Task: estimate the HSE06 on r2SCAN geometries result for InSb (F-43m) at a substitutional C doping level of 9.0×10²⁰ cm⁻³ (In-site dopant fraction x = 6.25%) (periodic array of neutral dopants, at the undoped r2SCAN+rVV10 lattice, no spin-orbit coupling) (remark: not checked against measurements).
Answer: computed forbidden energy gap of the dopant-free host 0.320 eV

Q: What does LAK on r2SCAN geometries give for substitutionally Hf-doped Zn2SnO4 (P4122) (12.5% of Zn sites, 3.1×10²¹ cm⁻³) (periodic array of neutral dopants, site beside 6 O, at the undoped r2SCAN lattice, site symmetry 1, no spin-orbit coupling) (remark: not checked against measurements)?
A: The computed forbidden energy gap of the dopant-free host is 2.266 eV.